{"formula": "substitutional indium impurity at the amorphous-Ti0.33Si0.67-on-Si contact (sample 1, atomic plane 2, Si site 4, first shell of 1 Ti and 4 Si)", "xc": "PET-MAD (a learned potential, unrelaxed)", "segregation energy relative to the bulk [eV]": -0.495}
{"formula": "Σ9(221) grain boundary in Cu with C in hole 1 and C in hole 3 and C for its roomy atom and C for its tight atom", "xc": "r2SCAN (CP2K, on a learned potential's structure, mesh ang: 28, transmission mesh ang: 130)", "area-specific resistance [fΩ m²]": 1.590}
{"formula": "a Σ13(510) grain boundary in W with Si in hole 1 and Cl for its roomy atom", "xc": "PET-MAD (a learned potential)", "per-defect segregation energy [eV]": -2.80, "volume expansion per unit boundary area [Å]": 1.51}
{"formula": "H-decorated Ir Σ5(210) grain boundary (one H atom in each of interstitial voids 1 and 2)", "xc": "PET-MAD (a learned potential)", "per-defect segregation energy [eV]": -0.738, "volume expansion per unit boundary area [Å]": 0.660}
{"formula": "Ga-on-Si substitution with 2 Ti and 4 Si neighbours in the film of the a-Ti0.50Si0.50-on-Si contact (site 1, sample 6)", "xc": "HSE06 with spin–orbit coupling", "segregation energy relative to the bulk [eV]": -1.17, "ΔΦBn [eV]": 0.106}
{"formula": "reaction in which SiH(OH) inserts into the bond between H3Si and fluorine", "xc": "CCSD(T) at the basis limit", "binding energy of the pre-reaction complex [kJ mol⁻¹]": 10.30, "insertion barrier ΔE‡ [kJ mol⁻¹]": 31.40, "reaction energy ΔE [kJ mol⁻¹]": -192.25}
{"formula": "Ru (11-24) grain boundary with S at interstitial site 3", "xc": "r2SCAN", "per-defect segregation energy [eV]": -2.72, "grain boundary energy per unit area [J/m²]": 0.593, "volume expansion per unit boundary area [Å]": 0.686, "area-specific resistance [fΩ m²]": 0.8583}
{"formula": "Ir Σ11(113) grain boundary with H at interstitial sites 1 and 2 and P substituted at the tight site", "xc": "r2SCAN (VASP, on a learned potential's structure, coarse mesh)", "per-defect segregation energy [eV]": -0.599, "grain boundary energy per unit area [J/m²]": -1.71}
{"formula": "silicon contacted by amorphous Co0.50Si0.50 (sample 3) with B in place of Si at site 1 of plane 3 (4 neighboring Si atoms)", "xc": "a tunnelling model on r2SCAN (VASP, relaxed)", "log₁₀(ρc in Ω·cm²)": -9.39}
{"formula": "Mo Σ11(332) GB + C_i (site 3) + O_Mo (tight site)", "xc": "PET-MAD (a learned potential)", "per-defect segregation energy [eV]": -0.999, "volume expansion per unit boundary area [Å]": 0.936}
{"formula": "chemisorbed O on 1 ML Ni/Co(0001)", "xc": "HSE06 (VASP)", "adsorption energy of oxygen at a coverage of 1/4 ML [eV]": -2.36, "differential O adsorption energy from 1/2 to 1 ML [eV]": 0.956, "work-function change Δφ at 1/4 monolayer [eV]": 1.5}
{"formula": "Σ3 twist (110) grain boundary in W with P in hole 1 and S for its roomy atom", "xc": "PET-MAD (a learned potential)", "per-defect segregation energy [eV]": -1.14, "volume expansion per unit boundary area [Å]": 1.18}
{"formula": "O2 on the nickel (111) surface at an oxygen coverage of 3/8 monolayer (oxygen placed away from the pair)", "xc": "PET-MAD (a learned potential)", "barrier to O2 dissociation [eV]": 0.00, "dissociative ΔE_ads of O2 [eV]": -4.06}
{"formula": "a Σ3(112) grain boundary in Cu", "xc": "r2SCAN (our DFT code, on a learned potential's structure)", "area-specific resistance [fΩ m²]": 0.1044}
{"formula": "Ru(21-30) GB with O_i at site 1 and O_i at site 2", "xc": "PET-MAD (a learned potential)", "per-defect segregation energy [eV]": -1.62, "grain boundary energy per unit area [J/m²]": -0.194, "volume expansion per unit boundary area [Å]": 0.513}
{"formula": "Sb diffusion step along O-Si⁴⁺-O (site 105, θ(Si-O-Si) = 144°, 167°) in an amorphous SiO2 network with a VO defect", "xc": "HSE06 (CP2K, on relaxed structures)", "energy of formation relative to the atom in the silicon crystal [eV]": 3.12, "total-energy change for the migration step [eV]": -0.599}
{"formula": "a Σ3(111) grain boundary in Cu, second form, with O in hole 1, in a 9-fold cell", "xc": "PET-MAD (a learned potential)", "per-defect segregation energy [eV]": -0.257, "grain boundary energy per unit area [J/m²]": 0.0152, "volume expansion per unit boundary area [Å]": 0.136}
{"formula": "oxygen on a monolayer of Pt on Ru(0001), after 30 L of O2 at 200 K", "xc": "the mean of r2SCAN and BEEF-vdW", "differential adsorption energy ΔE_diff of the last O adatoms [eV]": -0.368, "average O adsorption energy [eV]": -0.309}
{"formula": "O on Mo(110)", "xc": "r2SCAN (VASP)", "adsorption energy of oxygen at a coverage of 1/4 ML [eV]": -4.31, "work-function change Δφ at 1/4 monolayer [eV]": 0.09, "ν(O–surface) at 1/4 ML coverage [1/cm]": 491}
{"formula": "B-doped Mo Σ17(410) grain boundary (structure II, interstitial sites 1 and 2 both occupied)", "xc": "PET-MAD (a learned potential)", "per-defect segregation energy [eV]": -2.68, "grain boundary energy per unit area [J/m²]": -0.0245, "volume expansion per unit boundary area [Å]": 0.458}
{"formula": "substitutional B on Ge site 3 of plane 4, with 3 Ge and 1 Si nearest neighbors, in sample 2 of an amorphous Ti0.33(Si,Ge)0.67 contact to Si0.5Ge0.5", "xc": "r2SCAN (VASP, relaxed)", "segregation energy relative to the bulk [eV]": 0.199, "ΔΦBn [eV]": 0.657, "ΔV on dopant incorporation [Å3]": -13.4}
{"formula": "formation of H3Si–SiHCl–SH from SiHCl and H3Si–SH by insertion", "xc": "OrbMol (a learned potential, on PBE0 structures)", "insertion barrier ΔE‡ [kJ mol⁻¹]": 3.31, "reaction energy ΔE [kJ mol⁻¹]": -184.32}
{"formula": "formation of H3Ge–Si(OH)2–OH from Si(OH)2 and H3Ge–OH by insertion", "xc": "OrbMol (a learned potential, on PBE0 structures)", "binding energy of the pre-reaction complex [kJ mol⁻¹]": 27.13, "insertion barrier ΔE‡ [kJ mol⁻¹]": 5.10, "reaction energy ΔE [kJ mol⁻¹]": -213.02}
{"formula": "-4%-strained silver (111) surface with adsorbed O atoms", "xc": "BEEF-vdW (Quantum ESPRESSO)", "adsorption energy of oxygen at a coverage of 1/4 ML [eV]": -0.0454, "work-function change Δφ at 1/4 monolayer [eV]": 1.4}
{"formula": "Rh Σ19(116) GB with H_i at site 1, S_i at site 3, H_Rh at the loose site and P_Rh at the tight site", "xc": "r2SCAN", "per-defect segregation energy [eV]": -0.689, "grain boundary energy per unit area [J/m²]": 0.468, "volume expansion per unit boundary area [Å]": 0.997}
{"formula": "S substituting for Si on the film side of the a-Ti0.33(Si,Ge)0.67/Si0.5Ge0.5 contact (site 7, coordinated to 4 Ti, 2 Ge and 2 Si, sample 4)", "xc": "PET-MAD (a learned potential, unrelaxed)", "segregation energy relative to the bulk [eV]": -1.88}
{"formula": "B_i in the a-Ti0.33Si0.67 layer of a contact to Si (site 3, coordination shell of 1 Si, sample #4)", "xc": "r2SCAN (VASP, relaxed)", "segregation energy relative to the bulk [eV]": -0.486, "ΔΦBn [eV]": -0.04, "ΔV on dopant incorporation [Å3]": 7.26}
{"formula": "O hopping along Si²⁺-BH(for O)-Si⁴⁺ at a thick Si(001)/SiO2 interface, model F (across 24: Si-O-Si 159°)", "xc": "PET-MAD (a learned potential)", "total-energy change for the migration step [eV]": -0.626, "diffusion barrier [eV]": 2.52}
{"formula": "Σ5(210) Co GB with O_i at site 1", "xc": "r2SCAN", "per-defect segregation energy [eV]": -0.904, "grain boundary energy per unit area [J/m²]": 0.38, "volume expansion per unit boundary area [Å]": 0.643, "area-specific resistance [fΩ m²]": 1.024}
{"formula": "Si hopping along Si³⁺-NH(for O)-Si⁴⁺ at a Si(110)/SiO2 interface, model D (across 3: Si-O-Si 125°) at +2.0% strain", "xc": "PET-MAD (a learned potential)", "total-energy change for the migration step [eV]": 0.536, "diffusion barrier [eV]": 1.49}
{"formula": "substitutional selenium impurity at the amorphous-Co0.50Si0.50-on-Si contact (sample 1, atomic plane 1, Si site 2, first shell of 3 Co and 4 Si)", "xc": "PET-MAD (a learned potential, unrelaxed)", "segregation energy relative to the bulk [eV]": -0.499}
{"formula": "As hopping along Si³⁺-O-Si³⁺ at a rough Si(001)/SiO2 interface (across 21: Si-O-Si 146°)", "xc": "HSE06 (CP2K, on a learned potential's structure)", "energy of formation relative to the atom in the silicon crystal [eV]": 4.26, "diffusion barrier [eV]": 0}